Computed values

Compound & Space group & Method & Calculated energy band gap [eV] \\
\hline
Mg$_{4}$Te$_{2}$I$_{3}$Br & Cm & HSE06+D3(BJ) & 2.2 \\
Rb$_{2}$K$_{2}$Pb$_{2}$SnSi & Amm2 & DFT-PBEsol & 0.0 \\